## TiN/o-Hf₀.₅Zr₀.₅O₂/TiN stack in short circuit ((001)-oriented Pca2_1 film, Ti-terminated (111) electrodes), thickness 8 cation planes, ordered alloy, rock-salt TiN strained to the film's in-plane lattice, abrupt single-domain, P relative to the cubic fluorite reference, top interface reduced by 1/6 O per outermost cation, P oriented toward the top interface
LDA on r²SCAN+rVV10 geometries results
remark: not checked against measurements; a band edge is near the Fermi level in r2SCAN+rVV10, so carriers may spill into the film; electrons in the film probably pin an interface's barrier; the reference film became distorted at an interface
change in electron barrier height at the top interface relative to the stoichiometric interface: -0.02 eV

## (001)-oriented polar orthorhombic Hf₀.₅Zr₀.₅O₂ (space group Pca2_1) between short-circuited (110)-oriented molybdenum electrodes, 8 cation layers thick, ordered alloy, bcc Mo strained to match the film, abrupt single-domain model, polarization referenced to cubic fluorite, top interface with all outermost cations replaced by La and 1/2 O removed per outermost cation, polarization pointing away from that interface
RPBE on r²SCAN+rVV10 geometries results
remark: not checked against measurements
change in electron barrier height at the top interface relative to the stoichiometric interface: 0.68 eV